r2SCAN run on LiGaSe₂O₆ (I4̄2d, #122) finished: electrons per atom (filled shells, Ga 4s) = 0.5, band centre from the valence band top (filled shells, Ga 4s) = -6.54 eV, electrons per atom (filled shells, Ga 4p) = 0.8, band centre from the valence band top (filled shells, Ga 4p) = -4.51 eV, electrons per atom (filled shells, Se 4p) = 2.1, band centre from the valence band top (filled shells, Se 4p) = -4.52 eV